Within optB88-vdW//rev-vdW-DF2, β-ruthenium tetraphosphide [P$\bar{1}$] (remark: not checked against measurements) is found to have an enthalpy of formation at 298 K from solid Ru and black phosphorus (harmonic approximation) of -0.442 eV per atom.

cubic Ni$_{4}$N (tetranickel nitride) [Pm$\bar{3}$m] was studied in r2SCAN+rVV10//rev-vdW-DF2 (remark: not checked against measurements), where its harmonic formation enthalpy at 298 K relative to solid Ni and gaseous N$_{2}$ at 1 bar equals 0.055 eV per atom.

Within rev-vdW-DF2, orthorhombic Zr$_{3}$N$_{4}$ (zirconium(IV) nitride) [Pnma] (remark: not checked against measurements) is found to have a harmonic formation enthalpy at 298 K relative to solid Zr and gaseous N$_{2}$ at 1 bar of -1.719 eV per atom.

Within RPBE//rev-vdW-DF2, orthorhombic RuI$_{3}$ (ruthenium(III) iodide) [Pmmn] (remark: not checked against measurements) is found to have a harmonic formation enthalpy at 298 K relative to solid Ru and gaseous I2 at 1 bar of -0.041 eV per atom.

cubic zirconium carbide was studied in RPBE//rev-vdW-DF2 (remark: not checked against measurements), where its enthalpy of formation at 298 K (harmonic approximation) equals -0.870 eV per atom.

Rh2B [Pnma] was studied in optB88-vdW//rev-vdW-DF2 (remark: not checked against measurements), where its enthalpy of formation at 298 K (harmonic approximation) equals -0.192 eV per atom.

Within r2SCAN+rVV10//rev-vdW-DF2, cubic hafnium(IV) nitride [I$\bar{4}$3d] (remark: not checked against measurements) is found to have a harmonic formation enthalpy at 298 K relative to solid Hf and gaseous N$_{2}$ at 1 bar of -1.881 eV per atom.

Within RPBE//rev-vdW-DF2, cubic Zn$_{6}$Mo [Fm$\bar{3}$m] (remark: not checked against measurements) is found to have an enthalpy of formation at 298 K (harmonic approximation) of -0.034 eV per atom.